{"formula": "Ir₃Ba₂O₉", "sg": "I23, no. 197", "case": "Co-on-Ir substitution, on 1 of 6 sublattice sites", "xc": "mTASK", "electronic DOS in a window of about ±0.4 eV centered on the Fermi energy [states/eV per atom]": 0.311, "spin polarization ratio near the Fermi energy [%]": -21.92, "net magnetic moment of the simulation cell (spin only) [μ_B]": 1.995, "largest atomic spin magnetic moment [μ_B]": 1.034}
{"formula": "NiFe₃Ir₃", "sg": "Cmcm, no. 63", "xc": "PET-OMat-S (machine-learned potential)", "remark": "not the ground state", "mean atomic volume [Å3/atom]": 13}
{"formula": "Si₂C₃", "sg": "Cm, no. 8", "xc": "r2SCAN", "cell parameter a [Å]": 10.12, "b [Å]": 2.991, "c-axis lattice parameter [Å]": 7.337, "density [g/cc]": 3.173, "average nearest-neighbor distance [Å]": 1.717, "conventional-cell β [deg]": 119.6}
{"formula": "Sb₃AsTe₃", "sg": "C2/m, no. 12", "case": "neutral Te vacancy defect (site 2 of 3), supercell of 42 atoms", "xc": "HSE06+D3(BJ)", "electronic DOS in a window of about ±0.4 eV centered on the Fermi energy [states/eV per atom]": 0.188}
{"formula": "(010) In₃AsSb₂ surface", "sg": "C2/m, no. 12", "case": "film thickness 8.9 Å", "xc": "HSE06", "theoretical bandgap [eV]": 0.0}
{"formula": "Cr₃Hf₂Si", "sg": "P6₃/mmc, no. 194", "case": "Zr-on-Hf substitution, on 1 of 12 sublattice sites", "xc": "SevenNet-0 (machine-learned potential)", "energy of substitution [eV]": 0.2}
{"formula": "ZrTiCrN₃", "sg": "I4mm, no. 107", "case": "neutral antisite Cr on the Zr sublattice, supercell of 30 atoms", "xc": "HSE06", "electronic DOS in a window of about ±0.4 eV centered on the Fermi energy [states/eV per atom]": 0.255, "spin polarization ratio near the Fermi energy [%]": -8.73, "net magnetic moment of the simulation cell (spin only) [μ_B]": 14.56, "largest atomic spin magnetic moment [μ_B]": 3.001}
{"formula": "(101̄0) Ga₂RuSc₆ surface", "sg": "P6̄2m, no. 189", "case": "film thickness 6.6 Å", "xc": "r2SCAN", "work function φ [eV]": 3.4}